Calculated properties

Al(CH3O)I2 adsorbed on Al-terminated D023-ZrAl3(110); optB88-vdW//rev-vdW-DF2 (remark: the same calculation in rev-vdW-DF2 missed its lab check); surface binding energy of the adsorbate, Eb (negative if bound) -3.05 eV; formation energy referenced to solid Al and gas-phase CH4, H2O, HI and H2 -4.77 eV
MoF6 adsorbed at the bare (001) face of monoclinic HfO2, not dissociated, surface concentration 0.95E14 cm-2; RPA@PBEsol//r2SCAN+rVV10 (remark: not checked against measurements; partly dissociated, with a bond stretched by over 18%; the surface is metastable, as it has a lower form; at best metastable, as a reacted form is lower in r2SCAN+rVV10; a bond of the surface opens); adsorption energy, negative when adsorption is favourable -2.89 eV